formula, symmetry, experimental value, functional, enthalpy of formation [eV/atom]
Ga₃In₂P₃S₃, "Pmm2, #25", -, DFT (PBEsol), -0.46
ZnTe, "Pmmn, #59", "ZnTe (zincblende, F-43m): formation enthalpy -119.2 kJ/mol (298 K)", r2SCAN meta-GGA, -0.47